Calculated properties

compound	space group	case	method	theoretical maximum gap around the Fermi energy [eV]	theoretical gap between the highest occupied and lowest unoccupied levels [eV]
orthorhombic ZnCs2Si	Cmcm, orthorhombic	neutral interstitial Cu atom (Cu_i), 32-site supercell	HLE17	0.644	0.644